We ran r2SCAN + spin-orbit coupling + Boltzmann transport with a constant relaxation time on orthorhombic HfMoSi (Pnma) (r2SCAN structure, axes b < a < c) (remark: the same calculation in r2SCAN missed its lab check on Hall coefficients for a constant mean free path; a component's sign depends on the scattering that is assumed) and found that its ordinary low-field Hall coefficient RH for B ∥ a at 295 K (negative for electrons) is -1.93 ×10⁻¹⁰ m³/C, its ordinary Hall coefficient for B ∥ b and ωcτ ≪ 1 at 295 K (RH < 0 for electrons) is -8.13 ×10⁻¹⁰ m³/C, its weak-field ordinary Hall constant at 295 K for a c-axis field (positive if hole-like) is 2.43 ×10⁻¹⁰ m³/C and its directionally averaged low-field Hall coefficient R0 at T = 295 K is -2.54 ×10⁻¹⁰ m³/C.

We ran LAK + Boltzmann transport with a constant mean free path on tetragonal TlCu₄S₃ (P4/mmm) (r2SCAN structure) (remark: the same calculation in r2SCAN missed its lab check; so anisotropic that a polycrystal's value can lie far from the mean) and found that its ordinary low-field Hall coefficient RH for B ∥ a at 295 K (negative for electrons) is 6.29 ×10⁻¹⁰ m³/C, its weak-field ordinary Hall constant at 295 K for a c-axis field (positive if hole-like) is 7.71 ×10⁻¹⁰ m³/C and its directionally averaged low-field Hall coefficient R0 at T = 295 K is 6.76 ×10⁻¹⁰ m³/C.

When hexagonal Mg₂Ga (P6̄2c) (r2SCAN structure) is calculated with LAK + Boltzmann transport with a constant mean free path (remark: the same calculation in r2SCAN missed its lab check), the ordinary low-field Hall coefficient RH for B ∥ a at 295 K (negative for electrons) is 0.668 ×10⁻¹⁰ m³/C, the weak-field ordinary Hall constant at 295 K for a c-axis field (positive if hole-like) is 3.23 ×10⁻¹⁰ m³/C and the directionally averaged low-field Hall coefficient R0 at T = 295 K is 1.52 ×10⁻¹⁰ m³/C.

When MgNi6Si6 (P6/mmm) (r2SCAN structure) is calculated with PBEsol + Boltzmann transport with a constant mean free path (remark: the same calculation in r2SCAN missed its lab check; a component's sign depends on the scattering that is assumed; so anisotropic that a polycrystal's value can lie far from the mean), the ordinary low-field Hall coefficient RH for B ∥ a at 295 K (negative for electrons) is -1.67 ×10⁻¹⁰ m³/C, the weak-field ordinary Hall constant at 295 K for a c-axis field (positive if hole-like) is -5.32 ×10⁻¹⁰ m³/C and the directionally averaged low-field Hall coefficient R0 at T = 295 K is -2.88 ×10⁻¹⁰ m³/C.

When MgZn2-type KPb₂ (r2SCAN structure) is calculated with PBEsol + Boltzmann transport with a constant relaxation time (remark: the same calculation in r2SCAN missed its lab check on Hall coefficients for a constant mean free path), the ordinary low-field Hall coefficient RH for B ∥ a at 295 K (negative for electrons) is -3.74 ×10⁻¹⁰ m³/C, the weak-field ordinary Hall constant at 295 K for a c-axis field (positive if hole-like) is 0.976 ×10⁻¹⁰ m³/C and the directionally averaged low-field Hall coefficient R0 at T = 295 K is -2.17 ×10⁻¹⁰ m³/C.

We ran HSE06 + Boltzmann transport with a constant mean free path on orthorhombic Al₂CuMg (Cmcm) (r2SCAN structure, axes a < c < b) (remark: the same calculation in r2SCAN missed its lab check) and found that its ordinary low-field Hall coefficient RH for B ∥ a at 295 K (negative for electrons) is 2.58 ×10⁻¹⁰ m³/C, its ordinary Hall coefficient for B ∥ b and ωcτ ≪ 1 at 295 K (RH < 0 for electrons) is 3.38 ×10⁻¹⁰ m³/C, its weak-field ordinary Hall constant at 295 K for a c-axis field (positive if hole-like) is 2.75 ×10⁻¹⁰ m³/C and its directionally averaged low-field Hall coefficient R0 at T = 295 K is 2.90 ×10⁻¹⁰ m³/C.

When YPdTl (P-62m) (r2SCAN structure) is calculated with PBEsol + Boltzmann transport with a constant relaxation time (remark: the same calculation in r2SCAN missed its lab check on Hall coefficients for a constant mean free path; a component's sign depends on the scattering that is assumed; so anisotropic that a polycrystal's value can lie far from the mean), the ordinary low-field Hall coefficient RH for B ∥ a at 295 K (negative for electrons) is 2.35 ×10⁻¹⁰ m³/C, the weak-field ordinary Hall constant at 295 K for a c-axis field (positive if hole-like) is 16.5 ×10⁻¹⁰ m³/C and the directionally averaged low-field Hall coefficient R0 at T = 295 K is 7.08 ×10⁻¹⁰ m³/C.

When ThSi2-type BaGe₂ (r2SCAN structure) is calculated with r2SCAN + Boltzmann transport with a constant mean free path (remark: this method missed its lab check; the bands' parts of the mean Hall coefficient nearly cancel, so unequal scattering could change even its sign), the ordinary low-field Hall coefficient RH for B ∥ a at 295 K (negative for electrons) is 1.15 ×10⁻¹⁰ m³/C, the weak-field ordinary Hall constant at 295 K for a c-axis field (positive if hole-like) is 6.76 ×10⁻¹⁰ m³/C and the directionally averaged low-field Hall coefficient R0 at T = 295 K is 3.02 ×10⁻¹⁰ m³/C.

We ran LAK + Boltzmann transport with a constant relaxation time on orthorhombic Ca₃Rh₈B₆ (Fmmm) (r2SCAN structure, axes a < b < c) (remark: the same calculation in r2SCAN missed its lab check on Hall coefficients for a constant mean free path) and found that its ordinary low-field Hall coefficient RH for B ∥ a at 295 K (negative for electrons) is 6.42 ×10⁻¹⁰ m³/C, its ordinary Hall coefficient for B ∥ b and ωcτ ≪ 1 at 295 K (RH < 0 for electrons) is 0.741 ×10⁻¹⁰ m³/C, its weak-field ordinary Hall constant at 295 K for a c-axis field (positive if hole-like) is 3.52 ×10⁻¹⁰ m³/C and its directionally averaged low-field Hall coefficient R0 at T = 295 K is 3.56 ×10⁻¹⁰ m³/C.

When orthorhombic LuZn₂ (Imma) (r2SCAN structure, axes a < b < c) is calculated with r2SCAN + spin-orbit coupling + Boltzmann transport with a constant relaxation time (remark: the same calculation in r2SCAN missed its lab check on Hall coefficients for a constant mean free path), the ordinary low-field Hall coefficient RH for B ∥ a at 295 K (negative for electrons) is -1.04 ×10⁻¹⁰ m³/C, the ordinary Hall coefficient for B ∥ b and ωcτ ≪ 1 at 295 K (RH < 0 for electrons) is 6.13 ×10⁻¹⁰ m³/C, the weak-field ordinary Hall constant at 295 K for a c-axis field (positive if hole-like) is 1.20 ×10⁻¹⁰ m³/C and the directionally averaged low-field Hall coefficient R0 at T = 295 K is 2.10 ×10⁻¹⁰ m³/C.

We ran LAK + Boltzmann transport with a constant relaxation time on orthorhombic Sc₉Ni₅Ge₈ (Immm) (r2SCAN structure, axes a < b < c) (remark: the same calculation in r2SCAN missed its lab check on Hall coefficients for a constant mean free path; a component's sign depends on the scattering that is assumed; may not be converged; so anisotropic that a polycrystal's value can lie far from the mean) and found that its ordinary low-field Hall coefficient RH for B ∥ a at 295 K (negative for electrons) is 7.40 ×10⁻¹⁰ m³/C, its ordinary Hall coefficient for B ∥ b and ωcτ ≪ 1 at 295 K (RH < 0 for electrons) is -0.119 ×10⁻¹⁰ m³/C, its weak-field ordinary Hall constant at 295 K for a c-axis field (positive if hole-like) is -0.338 ×10⁻¹⁰ m³/C and its directionally averaged low-field Hall coefficient R0 at T = 295 K is 2.31 ×10⁻¹⁰ m³/C.

When α-Zr (P6₃/mmc) (r2SCAN structure) is calculated with r2SCAN + Boltzmann transport with a constant relaxation time (remark: this method missed its lab check on Hall coefficients for a constant mean free path), the ordinary low-field Hall coefficient RH for B ∥ a at 295 K (negative for electrons) is -1.72 ×10⁻¹⁰ m³/C, the weak-field ordinary Hall constant at 295 K for a c-axis field (positive if hole-like) is 2.89 ×10⁻¹⁰ m³/C and the directionally averaged low-field Hall coefficient R0 at T = 295 K is -0.181 ×10⁻¹⁰ m³/C.

We ran LAK + Boltzmann transport with a constant relaxation time on AlB2-type CaGa₂ (r2SCAN structure) (remark: the same calculation in r2SCAN missed its lab check on Hall coefficients for a constant mean free path; the lattice has imaginary phonons at 295 K in one or more functionals; a component's sign depends on the scattering that is assumed) and found that its ordinary low-field Hall coefficient RH for B ∥ a at 295 K (negative for electrons) is -1.34 ×10⁻¹⁰ m³/C, its weak-field ordinary Hall constant at 295 K for a c-axis field (positive if hole-like) is 12.9 ×10⁻¹⁰ m³/C and its directionally averaged low-field Hall coefficient R0 at T = 295 K is 3.41 ×10⁻¹⁰ m³/C.

We ran PBEsol + Boltzmann transport with a constant relaxation time on γ-Nb₄N₃ (r2SCAN structure) (remark: the same calculation in r2SCAN missed its lab check on Hall coefficients for a constant mean free path; a component's sign depends on the scattering that is assumed) and found that its ordinary low-field Hall coefficient RH for B ∥ a at 295 K (negative for electrons) is 0.299 ×10⁻¹⁰ m³/C, its weak-field ordinary Hall constant at 295 K for a c-axis field (positive if hole-like) is -0.605 ×10⁻¹⁰ m³/C and its directionally averaged low-field Hall coefficient R0 at T = 295 K is -0.002 ×10⁻¹⁰ m³/C.

When orthorhombic NaAuGe (Imm2) (r2SCAN structure, axes a < b < c) is calculated with r2SCAN + Boltzmann transport with a constant mean free path (remark: this method missed its lab check; so anisotropic that a polycrystal's value can lie far from the mean), the ordinary low-field Hall coefficient RH for B ∥ a at 295 K (negative for electrons) is 1.96 ×10⁻¹⁰ m³/C, the ordinary Hall coefficient for B ∥ b and ωcτ ≪ 1 at 295 K (RH < 0 for electrons) is 2.23 ×10⁻¹⁰ m³/C, the weak-field ordinary Hall constant at 295 K for a c-axis field (positive if hole-like) is 4.33 ×10⁻¹⁰ m³/C and the directionally averaged low-field Hall coefficient R0 at T = 295 K is 2.84 ×10⁻¹⁰ m³/C.

We ran PBEsol + Boltzmann transport with a constant mean free path on orthorhombic TiIrSi (Pnma) (r2SCAN structure, axes b < a < c) (remark: the same calculation in r2SCAN missed its lab check; a component's sign depends on the scattering that is assumed) and found that its ordinary low-field Hall coefficient RH for B ∥ a at 295 K (negative for electrons) is -1.34 ×10⁻¹⁰ m³/C, its ordinary Hall coefficient for B ∥ b and ωcτ ≪ 1 at 295 K (RH < 0 for electrons) is 0.612 ×10⁻¹⁰ m³/C, its weak-field ordinary Hall constant at 295 K for a c-axis field (positive if hole-like) is -0.275 ×10⁻¹⁰ m³/C and its directionally averaged low-field Hall coefficient R0 at T = 295 K is -0.335 ×10⁻¹⁰ m³/C.

We ran r2SCAN + spin-orbit coupling + Boltzmann transport with a constant mean free path on PdBi (P21/c) (r2SCAN structure, axes a < c < b) (remark: the same calculation in r2SCAN missed its lab check) and found that its directionally averaged low-field Hall coefficient R0 at T = 295 K is 1.30 ×10⁻¹⁰ m³/C.

We ran LAK + Boltzmann transport with a constant relaxation time on orthorhombic Lu₅Ni₂In₄ (Pbam) (r2SCAN structure, axes c < a < b) (remark: the same calculation in r2SCAN missed its lab check on Hall coefficients for a constant mean free path; so anisotropic that a polycrystal's value can lie far from the mean) and found that its ordinary low-field Hall coefficient RH for B ∥ a at 295 K (negative for electrons) is -1.34 ×10⁻¹⁰ m³/C, its ordinary Hall coefficient for B ∥ b and ωcτ ≪ 1 at 295 K (RH < 0 for electrons) is 2.17 ×10⁻¹⁰ m³/C, its weak-field ordinary Hall constant at 295 K for a c-axis field (positive if hole-like) is -3.91 ×10⁻¹⁰ m³/C and its directionally averaged low-field Hall coefficient R0 at T = 295 K is -1.03 ×10⁻¹⁰ m³/C.

We ran PBEsol + Boltzmann transport with a constant relaxation time on CaHg3 (P63/mmc) (r2SCAN structure) (remark: the same calculation in r2SCAN missed its lab check on Hall coefficients for a constant mean free path; a component's sign depends on the scattering that is assumed) and found that its ordinary low-field Hall coefficient RH for B ∥ a at 295 K (negative for electrons) is -1.51 ×10⁻¹⁰ m³/C, its weak-field ordinary Hall constant at 295 K for a c-axis field (positive if hole-like) is 0.058 ×10⁻¹⁰ m³/C and its directionally averaged low-field Hall coefficient R0 at T = 295 K is -0.989 ×10⁻¹⁰ m³/C.

When gamma-TiH (P4₂/mmc) is calculated with r2SCAN + Boltzmann transport with electron-phonon scattering (remark: this method missed its lab check on Hall coefficients for a constant mean free path; the lattice has imaginary phonons at 295 K in one or more functionals; so anisotropic that a polycrystal's value can lie far from the mean; may not be converged), the ordinary low-field Hall coefficient RH for B ∥ a at 295 K (negative for electrons) is 1.18 ×10⁻¹⁰ m³/C, the weak-field ordinary Hall constant at 295 K for a c-axis field (positive if hole-like) is 1.84 ×10⁻¹⁰ m³/C, the directionally averaged low-field Hall coefficient R0 at T = 295 K is 1.40 ×10⁻¹⁰ m³/C and the phonon-limited Hall mobility at 295 K from direction-averaged transport coefficients is 4.5 cm²/Vs.

When tetragonal SrIrGe₃ (I4mm) (r2SCAN structure) is calculated with r2SCAN + Boltzmann transport with a constant mean free path (remark: this method missed its lab check; the mean Hall coefficient's sign depends on the scattering that is assumed; the bands' parts of the mean Hall coefficient nearly cancel, so unequal scattering could change even its sign), the ordinary low-field Hall coefficient RH for B ∥ a at 295 K (negative for electrons) is -1.31 ×10⁻¹⁰ m³/C, the weak-field ordinary Hall constant at 295 K for a c-axis field (positive if hole-like) is 2.06 ×10⁻¹⁰ m³/C and the directionally averaged low-field Hall coefficient R0 at T = 295 K is -0.189 ×10⁻¹⁰ m³/C.

We ran HSE06 + Boltzmann transport with a constant relaxation time on LaRu2Ge2 (I4/mmm) (r2SCAN structure) (remark: the same calculation in r2SCAN missed its lab check on Hall coefficients for a constant mean free path; so anisotropic that a polycrystal's value can lie far from the mean) and found that its ordinary low-field Hall coefficient RH for B ∥ a at 295 K (negative for electrons) is 4.18 ×10⁻¹⁰ m³/C, its weak-field ordinary Hall constant at 295 K for a c-axis field (positive if hole-like) is 1.98 ×10⁻¹⁰ m³/C and its directionally averaged low-field Hall coefficient R0 at T = 295 K is 3.44 ×10⁻¹⁰ m³/C.

When LaCoGe3 (I4mm) (r2SCAN structure) is calculated with r2SCAN + Boltzmann transport with a constant relaxation time (remark: this method missed its lab check on Hall coefficients for a constant mean free path), the ordinary low-field Hall coefficient RH for B ∥ a at 295 K (negative for electrons) is 2.46 ×10⁻¹⁰ m³/C, the weak-field ordinary Hall constant at 295 K for a c-axis field (positive if hole-like) is 2.74 ×10⁻¹⁰ m³/C and the directionally averaged low-field Hall coefficient R0 at T = 295 K is 2.55 ×10⁻¹⁰ m³/C.

We ran LAK + Boltzmann transport with a constant relaxation time on CsCl-type MgPd (r2SCAN structure) (remark: the same calculation in r2SCAN missed its lab check on Hall coefficients for a constant mean free path; the lattice has imaginary phonons at 295 K in one or more functionals) and found that its weak-field ordinary Hall coefficient at 295 K is -0.060 ×10⁻¹⁰ m³/C.

When rhombohedral Ti₈C₅ (R3̄m) (r2SCAN structure) is calculated with LAK + Boltzmann transport with a constant mean free path (remark: the same calculation in r2SCAN missed its lab check), the ordinary low-field Hall coefficient RH for B ∥ a at 295 K (negative for electrons) is 3.07 ×10⁻¹⁰ m³/C, the weak-field ordinary Hall constant at 295 K for a c-axis field (positive if hole-like) is 3.88 ×10⁻¹⁰ m³/C and the directionally averaged low-field Hall coefficient R0 at T = 295 K is 3.34 ×10⁻¹⁰ m³/C.

When rhombohedral Y₂Zn₁₇ (R3̄m) (r2SCAN structure) is calculated with HSE06 + Boltzmann transport with a constant mean free path (remark: the same calculation in r2SCAN missed its lab check; the mean Hall coefficient's sign depends on the scattering that is assumed; may not be converged), the ordinary low-field Hall coefficient RH for B ∥ a at 295 K (negative for electrons) is 0.544 ×10⁻¹⁰ m³/C, the weak-field ordinary Hall constant at 295 K for a c-axis field (positive if hole-like) is 2.05 ×10⁻¹⁰ m³/C and the directionally averaged low-field Hall coefficient R0 at T = 295 K is 1.05 ×10⁻¹⁰ m³/C.

We ran HSE06 + Boltzmann transport with a constant relaxation time on orthorhombic Ta₅B₆ (Cmmm) (r2SCAN structure, axes a < c < b) (remark: the same calculation in r2SCAN missed its lab check on Hall coefficients for a constant mean free path) and found that its ordinary low-field Hall coefficient RH for B ∥ a at 295 K (negative for electrons) is -6.50 ×10⁻¹⁰ m³/C, its ordinary Hall coefficient for B ∥ b and ωcτ ≪ 1 at 295 K (RH < 0 for electrons) is -2.86 ×10⁻¹⁰ m³/C, its weak-field ordinary Hall constant at 295 K for a c-axis field (positive if hole-like) is -1.19 ×10⁻¹⁰ m³/C and its directionally averaged low-field Hall coefficient R0 at T = 295 K is -3.52 ×10⁻¹⁰ m³/C.

We ran HSE06 + Boltzmann transport with a constant relaxation time on orthorhombic CaPdSn (Pnma) (r2SCAN structure, axes b < a < c) (remark: the same calculation in r2SCAN missed its lab check on Hall coefficients for a constant mean free path) and found that its ordinary low-field Hall coefficient RH for B ∥ a at 295 K (negative for electrons) is 2.66 ×10⁻¹⁰ m³/C, its ordinary Hall coefficient for B ∥ b and ωcτ ≪ 1 at 295 K (RH < 0 for electrons) is -2.39 ×10⁻¹⁰ m³/C, its weak-field ordinary Hall constant at 295 K for a c-axis field (positive if hole-like) is -2.40 ×10⁻¹⁰ m³/C and its directionally averaged low-field Hall coefficient R0 at T = 295 K is -0.712 ×10⁻¹⁰ m³/C.

When triclinic PbPt₂O₄ (P1̄) (r2SCAN structure, axes a < b < c) is calculated with r2SCAN + Boltzmann transport with a constant relaxation time (remark: this method missed its lab check on Hall coefficients for a constant mean free path; so anisotropic that a polycrystal's value can lie far from the mean), the directionally averaged low-field Hall coefficient R0 at T = 295 K is 0.839 ×10⁻¹⁰ m³/C.

When C15 LaPt₂ (Fd3̄m) (r2SCAN structure) is calculated with r2SCAN + Boltzmann transport with a constant relaxation time (remark: this method missed its lab check on Hall coefficients for a constant mean free path), the weak-field ordinary Hall coefficient at 295 K is 14.3 ×10⁻¹⁰ m³/C.

When orthorhombic NbPS (Immm) (r2SCAN structure, axes a < b < c) is calculated with LAK + Boltzmann transport with a constant mean free path (remark: the same calculation in r2SCAN missed its lab check; so anisotropic that a polycrystal's value can lie far from the mean), the ordinary low-field Hall coefficient RH for B ∥ a at 295 K (negative for electrons) is 3.16 ×10⁻¹⁰ m³/C, the ordinary Hall coefficient for B ∥ b and ωcτ ≪ 1 at 295 K (RH < 0 for electrons) is -13.1 ×10⁻¹⁰ m³/C, the weak-field ordinary Hall constant at 295 K for a c-axis field (positive if hole-like) is -2.10 ×10⁻¹⁰ m³/C and the directionally averaged low-field Hall coefficient R0 at T = 295 K is -4.00 ×10⁻¹⁰ m³/C.

We ran HSE06 + Boltzmann transport with a constant relaxation time on L12 Pd₃Sn (Pm3̄m) (r2SCAN structure) (remark: the same calculation in r2SCAN missed its lab check on Hall coefficients for a constant mean free path) and found that its weak-field ordinary Hall coefficient at 295 K is 24.8 ×10⁻¹⁰ m³/C.